Calculated properties

* Al-vacancy defect near the interface of pseudomorphically strained Al0.25Ga0.75N on GaN(0001), 1.6 Å into Al0.25Ga0.75N from interface 1, Ga-face (0001) GaN against Al0.25Ga0.75N, site bonded to 4 N: HISS (remark: one site in one model; a metastable level in HSE06; the defect moves or rebonds away from this site; a broken-symmetry spin state; the same calculation in HSE06 missed its lab check) (+2/+1) charge transition level above the VBM of GaN 0.36 eV
* interstitial H atom near the interface of HfO2 with GaN(0001), N-face (000-1) GaN against HfO2, interface 2, 0.1 Å into the GaN, neighbours 1 N (charge +1) or 2 Hf (charge -1): DFT-r2SCAN (remark: one site in one model; a metastable level in HSE06; the H stays a proton, with its electrons on the stack's own atoms; the same calculation in HSE06 missed its lab check) (0/-1) charge transition level above the VBM of GaN 1.37 eV
* V_N–H complex near the Si3N4/polar GaN interface, 1.4 Å inside the a-Si3N4 layer, measured from interface 2 with the N-face (000-1) of GaN: TASK (remark: one site in one model; one charge is only metastable; the passivant doesn't stay bonded at the defect; its depth differs with its charge; the same calculation in HSE06 missed its lab check) (+2/+1) charge transition level above the VBM of GaN 4.07 eV
* an N vacancy near the interface of Al2O3 on GaN(0001), 6.2 Å into the GaN from interface 2, the N face, (000-1), of GaN against Al2O3: DFT-HSE06 (remark: one site in one model; this method missed its lab check) (+3/+1) charge transition level above the VBM of GaN 0.39 eV, (+1/0) charge transition level above the VBM of GaN 3.01 eV, (0/-1) charge transition level above the VBM of GaN 3.11 eV
* C on Ga's site with added H near the interface of SiO2 on the polar faces of GaN, 3.7 Å deep in GaN, interface 1, Ga-face (0001) GaN/SiO2: DFT-HSE06 (remark: one site in one model; the passivant doesn't stay bonded at the defect; this method missed its lab check) (+2/0) charge transition level above the VBM of GaN 1.85 eV
* a Ga vacancy near the interface of pseudomorphic Al0.5Ga0.5N on GaN(0001), 3.6 Å into the GaN from interface 1, the Ga face, (0001), of GaN against Al0.5Ga0.5N, at a site bonded to 4 N: TASK (remark: one site in one model; one charge is only metastable; the defect moves or rebonds away from this site; includes a wider rearrangement of the stack; the same calculation in HSE06 missed its lab check) (+4/+3) charge transition level above the VBM of GaN -0.40 eV
* vacancy on the Ga site near the interface of Al2SiO5 and GaN (0001), 1.5 Å into GaN from interface 2, N-face GaN (000-1) / Al2SiO5, 4-fold N coordination: TASK (remark: one site in one model; a metastable level in HSE06; the same calculation in HSE06 missed its lab check) (0/-1) charge transition level above the VBM of GaN 0.90 eV